Calculated properties

Task: estimate the LAK result for Ti substituting for Hf in an orthorhombic Hf0.5Zr0.5O2 capacitor with TiN(111) electrodes and 5.6 additional O atoms per nm² (in Hf0.5Zr0.5O2 (orthorhombic), d = 7.7 Å from the electrode surface plane at interface 1, site coordinated to 7 O, 6.3×10¹³ defects per cm²) (remark: one site in one model; a level is partly filled, so the charge isn't a whole one).
Answer: defect-induced gain in Bader electrons of the electrode -0.38 and Bader charge of the Ti atom 2.07 e

Q: What does LAK with a full core hole on r2SCAN geometries give for an O atom (neighbours Ga at 1.88 Å (which has 4 O), Zn at 1.93 Å (4 O), Zn at 1.96 Å (4 O)) in a-In–Ga–Zn–O with cation ratio In:Ga:Zn = 1:3:6 (quenched structure 3, no defects, broadening of 1 eV, energy axis shifted so the ZnO peak matches experiment) (remark: not checked against measurements; a learned potential made the glass)?
A: The absorption cross-section at the only O K-edge peak is 1.11 Mb.

Q: What does r2SCAN on r2SCAN+rVV10 geometries give for a surface Co atom (bonded to 7 Si, and to Al of the adsorbate; 0.6 Å below the adsorbate-free surface's top heavy atom; one of 3 alike) beside reacted AlEt3 (split into C2H5Al (on Co and Si) and 2 × C2H5 (on Si)) on bare CoSi2(111), ending in a Si-Co-Si trilayer (coverage 0.91 per nm²) (remark: other products may be lower)?
A: The Co Bader charge (ground state) is -1.13 e, the Bader charge on Co in the core-hole state, including the charge of the hole is -0.82 e and the range of initial-state Co 2p3/2 core-level shifts among like atoms (max − min) is 0.14 eV.

Q: What does rev-vdW-DF2 give for CCCHCHCC adsorbed on the Mo (110) facet?
A: The minimum adsorbate–surface C–Mo distance is 2.05 Å, the longest intra-adsorbate C-C bond length is 1.46 Å and the maximum C–H bond distance in the adsorbate is 1.10 Å.

Q: What does transition-state theory on optB88-vdW//r2SCAN+rVV10 (no better than guessing on published processes) give for the initial uptake of dicarbonyl(methylcyclopentadienyl)(nitrosyl)molybdenum with no inhibitor on clean Mo(110) compared with amorphous TiO2 with an OH density of 4.1 nm⁻² (gas-phase precursor at a pressure of 10 Pa) (remark: r2SCAN+rVV10 missed its lab check on sticking probabilities; first steps on ideal surfaces, not a film's selectivity; one patch of a glass that a learned potential made; this approach missed its lab check on selectivity; uptake on Mo(110) may be too high)?
A: The base-10 logarithm of the uptake rate on Mo(110) relative to TiO2 at 150 °C is 6.3, the base-10 logarithm of the uptake rate on Mo(110) relative to TiO2 at 250 °C is 5.3 and the base-10 logarithm of the uptake rate on Mo(110) relative to TiO2 at 350 °C is 4.8.

Q: What does HSE06 ΔSCF on r2SCAN+rVV10 geometries give for a C atom (in C6H17HfN2; bonded to 3 H and N; 3.2 Å above the adsorbate-free surface's top heavy atom) of the adsorbed product of the step O-Hf(NEtMe)3* + H2 → O-HfH(NEtMe)2* + HNEtMe (earlier: Hf(NEtMe)4 binds at O-H and loses NEtMe as HNEtMe) on hydroxylated α-cristobalite SiO2(101) (single silanols, 4.9 OH/nm²) (at a coverage of 0.61/nm²) (remark: not checked against measurements; the product may have lower forms)?
A: The C 1s core-level shift relative to C bonded to 3 H and one N in gas-phase Hf(NEtMe)4 is 0.44 eV.

Q: What does r²SCAN give for cation-codoped polar orthorhombic ZrO2 containing Al (3.12% of cation sites) and Ta (3.12% of cation sites) (relaxed lattice parameters and positions (zero stress), one Zr30AlTaO64 SQS, no configurational averaging)?
A: The average low-frequency dielectric constant at constant strain is 26.6, the static dielectric tensor component ε_11 at fixed strain, with 1 along the long axis a is 21.7, the ε_22(0), electronic plus ionic, at fixed strain is 28.9 and the κ along the polar axis c (static, fixed strain) is 29.1.

Task: estimate the rev-vdW-DF2 result for Ir3Si5 in P21/c.
Answer: E_f -0.6 eV/atom

Q: What does r²SCAN give for an O atom (bonded to 1 In, 1 Ga and 2 Zn; 3.41 Å from the defect) at an O vacancy holding one H (charge +1; as H on metal; the missing O was bonded to 3 In and 1 Ga; nearest metals In at 2.0 Å, In at 2.2 Å, In at 2.3 Å, Ga at 2.8 Å and Zn at 3.2 Å) in a-In–Ga–Zn–O with cation ratio In:Ga:Zn = 3:1:2 (remark: such values missed their lab check; a learned potential made the glass)?
A: The C_Q (e²qQ/h) of ¹⁷O is -3.54 MHz and the quadrupolar asymmetry parameter η_Q is 0.80.

Q: What does r2SCAN+SOC + a Boltzmann size-effect model give for beta-tungsten monoboride in Cmcm (Fuchs–Sondheimer p = 0, no grain-boundary scattering, averaged over orientations) (remark: not checked against measurements; its bulk resistivity comes from a calculation that missed its lab check)?
A: The thin-film resistivity at 295 K and 5 nm thickness is 22.7 micro-ohm cm, the thin-film resistivity at 295 K and 10 nm thickness is 18.8 micro-ohm cm, the thin-film resistivity at 295 K and 20 nm thickness is 16.7 micro-ohm cm and the thin-film resistivity at 295 K and 50 nm thickness is 15.6 micro-ohm cm.

Q: What does HSE give for N replacing O in hexagonal lanthanum(III) oxide in P-3m1 (0 charge state, spin-1/2, at the 6-fold coordinated O site (average O–La bond length 2.73 Å), near-D_3d geometry)?
A: The net spin magnetization summed over all La sites is 0.04 electrons, the net spin magnetization summed over all N sites is 0.90 electrons and the net spin magnetization summed over all O sites is 0.06 electrons.

Q: What does ωB97M-V//ωB97X-D3(BJ) give for rearranged ZrHCl3⁺ → ZrCl3 + H⁺ (gas phase) (remark: not checked against measurements)?
A: The ΔE_diss(0 K) is 6.52 eV.